Task: estimate the r²SCAN + T-matrix and Boltzmann transport result for zinc replacing carbon (Zn<sub>C</sub>) in 4H-carborundum (4H polytype, hexagonal (h) C site, neutral, 2 unpaired electrons, 1e20 defects/cm³, 300 K, relaxation-time approximation) (remark: this method missed its lab check; leaves out scattering by the defect's spin or reorientation; may not be converged in the phonon mesh).
Answer: frequency below which phonons carry 50% of the heat 2.1 THz and phonon MFP Λ at κ<sub>cum</sub>/κ<sub>L</sub> = 50% 1300 nm

Q: What does PBEsol (partly with r²SCAN force constants) + T-matrix and Boltzmann transport give for substitutional germanium (Ge<sub>C</sub>) in diamond (carbon) (neutral, 1e20 defects/cm³, 300 K, relaxation-time approximation) (remark: the same calculation in r2SCAN missed its lab check)?
A: The frequency below which phonons carry 50% of the heat is 7.2 THz and the phonon MFP Λ at κ<sub>cum</sub>/κ<sub>L</sub> = 50% is 190 nm.

Task: estimate the PBEsol (partly with r²SCAN force constants) + T-matrix and Boltzmann transport result for iridium replacing aluminum (Ir<sub>Al</sub>) in wurtzite aluminium nitride in #186 (charge +2, no free-carrier scattering, 1e20 defects/cm³, 300 K, relaxation-time approximation) (remark: the same calculation in r2SCAN missed its lab check on dopants that give free carriers; the defect's scattering is probably a little low; from a small supercell, whose images affect the defect strongly).
Answer: frequency below which phonons carry 50% of the heat 6.5 THz and phonon MFP Λ at κ<sub>cum</sub>/κ<sub>L</sub> = 50% 44 nm